Simulation summary

At the DFT (r2SCAN) level, orthorhombic Hf1 Si1 Ta1 (Ima2) (cell parameters taken from HfZrSi) shows an average nearest-neighbor distance of 2.733 Å and a ⟨d⟩ from the Ta site to its 15 NNs of 3.190 Å.
According to DFT (PBEsol), rhombohedral ordered In0.6Ga0.4As0.4P0.6 (R3m) has a Hill-averaged shear modulus GH of 33.65 GPa, an aggregate Young's modulus Y (VRH) of 86.23 GPa, a single-crystal elastic constant C11 of 113.4 GPa, a single-crystal elastic constant C12 of 42.36 GPa, a single-crystal elastic constant C13 of 36.89 GPa and a single-crystal elastic constant C33 of 132.5 GPa.
At the SevenNet-l3i5 (machine-learned potential) level, monoclinic ordered In0.5Ga0.5P0.25Sb0.75 (Cm) shows a compression modulus of 39 GPa.
According to DFT (LDA), tetragonal As1 Au4 Cu1 Ga1 (P4/mmm) has a density of electronic states g(E) within roughly 0.2 eV on either side of the Fermi level of 0.339 states/eV per atom.
According to hybrid DFT (HSE06), orthorhombic Ag1 In1 Sr1 (Imm2) has a density of electronic states g(E) within roughly 0.2 eV on either side of the Fermi level of 0.434 states/eV per atom, a Hill-averaged shear modulus GH of 19.90 GPa, an aggregate Young's modulus Y (VRH) of 51.12 GPa, a Poisson's ratio (Voigt–Reuss–Hill average) of 0.285, a polycrystalline longitudinal sound velocity of 3.290 km s⁻¹ and a transverse sound velocity vt of the polycrystalline aggregate of 1.805 km s⁻¹.
At the r2SCAN+SOC level, hexagonal Ag1 Ge2 Mg4 Pt1 (P-6m2) shows a volume of 18 Å^3/atom.
At the HISS+SOC level, rhombohedral ordered In0.6Ga0.4As0.2Sb0.8 (R3m) shows a volume of 31 Å^3/atom.
According to DFT (r2SCAN), monoclinic Bi1 Na2 Te4 Y1 (P2/m) (+2% (100) biaxial strain) has a lowest q = 0 optical phonon frequency ν_opt (minus sign if imaginary) of 39.17 cm⁻¹, a mean clamped-ion dielectric constant of 8.517 and a zero-frequency electronic refractive index (directional average) of 2.918.
According to BLYP, Sc6AsPS4 (C2/m) (remark: doubtful: it includes the strain energy of another functional's geometry) has a mixing energy relative to Sc3AsS2 and Sc3PS2 in the P-3m1 structure of 1.467 meV/atom.
According to HSE12, tetragonal Ba1 Ni2 P2 (I4/mmm) (+3.6% (001) biaxial strain) has a theoretical band gap of 0.0 eV. In experiments on unstrained Ba1 Ni2 P2 (122 type, I4/mmm), the band gap is 0 eV (a metal, no gap).
At the r2SCAN+SOC level, orthorhombic ordered Ta0.5Nb0.5W3 (Cmmm) shows a volume of 16 Å^3/atom.
According to DFT (LDA), hexagonal Hf1 S4 W1 (P-6m2) (remark: doubtful: it includes the strain energy of another functional's geometry) has an enthalpy of formation of -1.2 eV/atom.